With r2SCAN, we obtain for substitutional As at a Si site of the coincidence interface joining Si-terminated NiSi₂(111) to O-terminated alpha-quartz SiO₂(0001) (substituting for Si 2.0 Å from the interface plane, one solute atom per 0.88 nm², matched at 7:4 surface cells, rotated by 19.1°, SiO₂ strained by 2.4% and 2.4%) (remark: not checked against measurements; an idealized interface, with no sites tried inside the SiO2; the partner has distorted) a solute binding energy relative to a substitutional site in bulk NiSi₂, negative if bound of -0.96 eV.
With DD-PBE0 on HSE06 geometries, we obtain for a pair made of a Mg atom occupying a Zr lattice site and a Ge atom occupying a Zr lattice site in monoclinic ZrO₂ in P2₁/c (charge -1, spin 1/2, about C1 symmetry, nucleus: Zr with 7 O at 2.01 to 2.33 Å, 2.16 Å from the atom with the most spin) (remark: this charge is never the stable one; the isotropic part is numerically unsure by about 3 MHz; the isotropic part lacks core polarization) an a_iso(⁹¹Zr) of 13.1 MHz.
Calculations on interstitial H near the interface of Si3N4 on Si(111) (3.1 Å into the amorphous Si3N4 from interface 2, bonded to 2 Si at charge +1, bonded to 1 Si at charge -1) with HSE06 (remark: one site in one model; a metastable level; the H stays a proton, with its electrons on the stack's own atoms; not converged with the cell's size; its depth differs with its charge; this method missed its lab check; includes rebonding) yield a configuration coordinate displacement ΔQ for the 0/-1 transition of 14.2 amu^½ Å.
With r2SCAN, we obtain for interstitial Cl in amorphous Ga-Zn oxide (Ga:Zn = 1:2) (at a site where it rests at charge -1 as a chloride ion, with Cl bonded to Zn at 2.29 Å, Zn at 2.59 Å, Zn at 2.78 Å, Zn at 2.79 Å, Fermi level at the conduction band minimum, against ½Cl2) (remark: a learned potential made the glass; not checked against measurements; one site in one model; includes a lasting rearrangement of the glass) a defect formation energy E^f[X^q] for q = -1 of -1.36 eV.
Calculations on a C atom (bonded to 3 C, and to Hf of the surface) of intact adsorbed Ru(EtCp)2 on clean (001)-oriented monoclinic HfO₂ surface (coverage = 0.95/nm2) with r²SCAN+rVV10 (remark: the surface is metastable, as it has a lower form; partly dissociated, with a bond stretched by over 18%; a bond of the surface opens) yield a minimum C–C bond length of 1.40 Å, a longest C–C bond of 1.50 Å, a carbon–hafnium bond distance to the surface of 2.74 Å and a Δz above the uppermost heavy atom of the adsorbate-free surface of 1.9 Å.
Calculations on a surface O atom (bonded to 3 Al; accepting an H bond from O; 2.9 Å below the adsorbate-free surface's top heavy atom) beside the adsorbed product of the step O-H* + TiCl4 → O-TiCl3* + HCl on a-Al₂O₃ with OH coverage of 7.2 nm⁻² (coverage = 0.90/nm2) with HSE06 ΔSCF on r²SCAN+rVV10 geometries (remark: its lab check passed, but had no case like this; one small patch, and a learned potential made the glass; the surface is metastable, as it has a lower form; the product may have lower forms) yield an O 1s core-level binding energy (CLBE, from the surface's pre-adsorption vacuum level, aligned to one measured peak) of 535.94 eV and an O 1s binding energy shift relative to the substrate peak of -0.05 eV.
Calculations on the reaction Co(iPr-amd)2* + H* → Co(iPr-amd)* + HiPr-amd* on Co/Si-terminated CoSi(100) precovered with 10.2 H per nm² (1.56 nm² cell, HiPr-amd: N,N'-diisopropylacetamidine, iPr-amd: N,N'-diisopropylacetamidinate) with optB88-vdW//rev-vdW-DF2 (remark: the same calculation in rev-vdW-DF2 missed its lab check on clean surfaces' barriers; the barrier may be far too high, as the path may not begin at the reactant's lowest pose; close to its periodic image, so may depend on the cell's size; the clean surface was searched harder than the layer; the clean surface's cell may differ in width; it binds differently on the clean surface) yield an E_TS(covered) − E_TS(clean), both relative to the gas phase of 2.75 eV.
With HSE06, we obtain for interstitial H in the near-interface region of the Al₂O₃/Al₀.₂₅Ga₀.₇₅N(0001) system (N-face (0001̄) Al₀.₂₅Ga₀.₇₅N against a-Al₂O₃, interface 2, 2.1 Å into the amorphous side, neighbours 1 O (charge +1) or 2 Al (charge -1)) (remark: one site in one model; a metastable level; its depth differs with its charge; this method missed its lab check) a thermodynamic charge transition level ε(0/-1) referenced to the Al₀.₂₅Ga₀.₇₅N valence band maximum of 1.31 eV, a conduction band minimum of Al₀.₂₅Ga₀.₇₅N minus the (0/-1) charge transition level of 2.41 eV, an E_t − E_v (0/-1), a-Al₂O₃ of 2.16 eV and a depth of the (0/-1) defect level below the conduction band edge of amorphous Al₂O₃ of 3.27 eV.
Calculations on a pair made of an O monovacancy and a Ca atom occupying a Ga lattice site in beta-Ga₂O₃ (charge +3, spin 1, on the Ga site with 4 O at a mean 1.84 Å and the O site with 3 Ga at a mean 1.91 Å, about C1 symmetry, nucleus: Ga with 4 O at 1.83 to 1.85 Å, 3.32 Å from the atom with the most spin) with HSE06 (remark: the isotropic part lacks core polarization) yield an isotropic hf interaction constant a of ⁶⁹Ga of -15.0 MHz and a ⁶⁹Ga anisotropic hyperfine parameter b (A∥ = a + 2b) of 0.38 MHz.
With r2SCAN, we obtain for a Ga atom (bonded to 4 O; 2.35 Å from the defect) at interstitial H (charge +1; as a hydroxyl; nearest metals Ga at 2.3 Å, Ga at 2.5 Å, Ga at 2.5 Å, Ga at 2.7 Å and Zn at 2.8 Å) in amorphous Ga-Zn oxide (Ga:Zn = 2:1) (remark: not checked against measurements; a learned potential made the glass; includes a lasting rearrangement of the glass; without the cell's charged background, about 0.2 eV higher per unit of positive charge; with the core hole its sign may differ) an initial-state chemical shift of the Ga 1s binding energy from its mean in the defect-free film of 0.11 eV and a change in the atom's initial-state Ga 1s binding energy on introducing the defect of 0.21 eV.
Calculations on the 8-formula-unit BaTiO₃ perovskite supercell with 2 Na substituted for Ba and 2 Ta for Ti (one quasirandom arrangement, vanishing stress tensor, sp. gr. Cm) with r²SCAN+rVV10 (remark: not checked against measurements) yield an effective number of nearest neighbors around Ba of 11.8, a max. Ba displacement from ideal site of 0.13 Å, an average length of the bonds to titanium of 1.941 Å, a shortest bond distance involving titanium of 1.817 Å, an effective number of nearest neighbors around Ti of 5 and a max. Ti displacement from ideal site of 0.25 Å.
With HSE06 (relaxed in HSE06) + transition-state theory with r²SCAN prefactors, we obtain for interstitial oxygen in amorphous indium gallium zinc oxide (In:Ga:Zn = 1:2:1) (avg. over sites) (remark: a learned potential made the glass; not checked against measurements; it may sooner change its charge at some sites; a lower hop is often missed) a log10 of the lowest-barrier hop rate per second, charge -2, spare oxide ion moving on, at 100 °C of 1.1, a log10 of the lowest-barrier hop rate per second, charge -2, spare oxide ion moving on, at 250 °C of 4.6 and a log10 of the lowest-barrier hop rate per second, charge -2, spare oxide ion moving on, at 400 °C of 6.5.
With PBEsol, we obtain for rock-salt AlN co-doped with 8.33 at.% B and 8.33 at.% Y (cation basis) (zero external stress, random alloy modelled by one Al₄₀B₄Y₄N₄₈ SQS) (remark: the same calculation in r2SCAN+rVV10 missed its lab check) a ΔE vs. wurtzite (B4) of 256.5 meV per formula unit.
Calculations on acetic acid adsorbed on fluorinated bixbyite Y2O3(111), with 9.3 F per nm² (undissociated, 0.52 molecules/nm²) with r²SCAN+rVV10 (remark: one of several forms of this termination; at best metastable, as a reacted form is lower in r2SCAN+rVV10) yield an E_def,surf of 0.21 eV, an energy cost of distorting the adsorbate from its free geometry to its adsorbed geometry of 0.11 eV, an interaction energy of adsorbate and substrate frozen in their adsorbed geometries of -1.53 eV and a nonlocal dispersion component of E_ads of -0.18 eV.
With r2SCAN, we obtain for a Ga atom (with a share of the trapped electrons; neighbours O at 1.86, 1.90 and 1.96 Å; nearest metal Ga at 2.62 Å; 1.41 Å from the defect) at an O vacancy (charge 0; the missing O was bonded to 1 In and 2 Ga; nearest metals Ga at 1.3 Å, Ga at 1.4 Å, In at 2.6 Å, Ga at 3.3 Å and In at 3.7 Å) in amorphous In-Ga oxide (In:Ga = 1:5) (remark: such values missed their lab check; a learned potential made the glass) a ⁷¹Ga quadrupolar coupling constant C_Q of -23.3 MHz and an asymmetry parameter of the nuclear quadrupole interaction of 0.54.
Calculations on an O atom (neighbours In at 2.11 Å (which has 6 O), In at 2.11 Å (6 O), In at 2.18 Å (6 O), In at 2.50 Å (5 O); 2.36 Å from the defect) at interstitial H (charge -1; as H on metal; nearest metals In at 1.8 Å, In at 2.3 Å, Ga at 2.4 Å, Ga at 2.6 Å and Ga at 2.9 Å) in amorphous In-Ga oxide (In:Ga = 3:1) with LAK on r²SCAN geometries (remark: such values missed their lab check; a learned potential made the glass; it may ionize in a larger cell; usually not the lowest form at this charge) yield an electric quadrupole coupling constant C_Q of the O-17 nucleus of 3.37 MHz and an asymmetry parameter of the nuclear quadrupole interaction of 0.87.
Calculations on the reaction O-Ta(NMe2)4* + O3 → O-Ta(NMe2)3(NMeCH2-OOOH)* (oxidant's insertion; following O-H* + Ta(NMe2)5 → O-Ta(NMe2)4* + HNMe2; the grafted Ta is bonded to one O of the surface) on α-cristobalite SiO₂(101) terminated by 4.9 non-geminal single silanol groups per nm² (1.63 nm² surface cell) with HSE06-D3(BJ)//r²SCAN+rVV10 (remark: not checked against measurements; a higher saddle may lie on the way; a spin crossing wasn't calculated; one determinant describes ozone poorly) yield a relative energy of the transition state (zero = separated reactants) of -0.60 eV and a barrier for the back reaction out of an intermediate of 1.80 eV.
Calculations on B on Al's site next to a vacancy of N in wurtzite AlN in P63mc (net spin 0 μB at charge +3 and 1 μB at charge +2) with HISS (remark: such values missed their lab check) yield an energy released on relaxing charge state +3 from the equilibrium geometry of charge state +2 to its own of 1.41 eV, a Huang–Rhys factor in charge state +3, starting from the geometry of charge state +2 of 36, an effective phonon frequency ħΩ for charge state +3 in the +3/+2 configuration coordinate diagram of 35 meV, an energy released on relaxing charge state +2 from the equilibrium geometry of charge state +3 to its own of 1.39 eV, a Huang–Rhys factor in charge state +2, starting from the geometry of charge state +3 of 34 and an effective phonon frequency ħΩ for charge state +2 in the +3/+2 configuration coordinate diagram of 37 meV.
With TASK, we obtain for an N vacancy near the Si₃N₄/GaN interface, polar faces of GaN (depth 1.2 Å in a-Si₃N₄ from interface 1 with the Ga face (0001) of GaN) (remark: one site in one model; shallow levels aren't counted) a lowest-energy charge state with the Fermi level at the GaN valence band edge of 3 e and a stable defect charge state at E_F = E_C of GaN of -1 e.
Calculations on the product complex of the gas-phase ligand exchange Pt(MeCp)(CH3)3 + SiH(CH3)3 → PtH(MeCp)(CH3)2 + Si(CH3)4 (S = 0) with r²SCAN-D4//ωB97X-D3(BJ) (remark: not checked against measurements) yield a 298 K enthalpy referenced to the isolated reactants of -71.2 kJ mol⁻¹.
Calculations on a Ga atom (bonded to 4 O; 3.39 Å from the defect) at an O vacancy holding one H (charge -1; as H on metal; the missing O was bonded to 1 Ga and 3 Zn; nearest metals Zn at 1.9 Å, Zn at 2.0 Å, Ga at 2.1 Å, Zn at 2.7 Å and Ga at 2.8 Å) in In-Ga-Zn oxide (amorphous, 1:3:6 metal atomic ratio) with r2SCAN (remark: not checked against measurements; a learned potential made the glass; metals trap two of the electrons, and in HSE06 such forms are almost never as stable as charge +1; without the cell's charged background, about 0.2 eV higher per unit of positive charge; with the core hole its sign may differ) yield an initial-state chemical shift of the Ga 1s binding energy from its mean in the defect-free film of 0.00 eV and a change in the atom's initial-state Ga 1s binding energy on introducing the defect of 0.08 eV.
With G0W0@ωB97X-D3(BJ)//ωB97X-D3(BJ), we obtain for gaseous InBr3(NHMe2) (name: tribromo(dimethylamine)indium) (remark: not checked against measurements) an ionization energy of occupied level 8, counted from the highest, degenerate levels grouped of 14.8 eV, an ionization energy of occupied level 9, counted from the highest, degenerate levels grouped of 15.4 eV, an ionization energy of occupied level 10, counted from the highest, degenerate levels grouped of 16.7 eV, an ionization energy of occupied level 11, counted from the highest, degenerate levels grouped of 17.4 eV, an ionization energy of occupied level 12, counted from the highest, degenerate levels grouped of 18.5 eV and an ionization energy of occupied level 13, counted from the highest, degenerate levels grouped of 22.6 eV.
Calculations on H-doped α-Ga₂O₃ (R-3c) with 2.08% of the O sites substituted (1.3×10²¹ cm⁻³) (periodically doped with neutral impurities, r2SCAN cell parameters from before doping, excluding SOC) with LAK on r²SCAN geometries (remark: not checked against measurements) yield a ΔE_V on doping (host-core aligned) of -0.040 eV, a Bloch spectral weight of the VB edge of 93 %, a H contribution to the valence band maximum of 0.1 %, a conduction-band shift ΔE_c relative to the undoped crystal, aligned at the host cores of 0.138 eV, a Bloch spectral weight of the CB edge of 95 % and a percentage contribution of hydrogen to the conduction band minimum (CBM) of 1.3 %.
With r2SCAN, we obtain for cleavage on the (110) plane of IrO2 in P42/mnm (rutile-type structure, cut between atomic planes 0.74 Å apart, with O outermost on both sides) (remark: may be of another magnetic state) a normal traction T_n at rigid opening δ = 1.05 Å of 16.3 GPa, a normal traction T_n at rigid opening δ = 1.4 Å of 9.09 GPa, a normal traction T_n at rigid opening δ = 1.9 Å of 3.84 GPa, a normal traction T_n at rigid opening δ = 2.6 Å of 1.18 GPa and a normal traction T_n at rigid opening δ = 3.6 Å of 0.30 GPa.